Within r2SCAN, Se diffusion along the Σ5 (210)[001] symmetric tilt grain boundary in fcc Ag (remark: this method missed its lab check; may depend on the cell's width) is found to have a Se–V pair migration energy along [001] (Ag sites) of 0.48 eV, a Se–V pair migration energy along [1-20] (Ag sites) of 0.64 eV, a Se interstitial/interstitialcy migration energy, [001] direction of 0.47 eV and a Se interstitial/interstitialcy migration energy, [1-20] direction of 0.48 eV.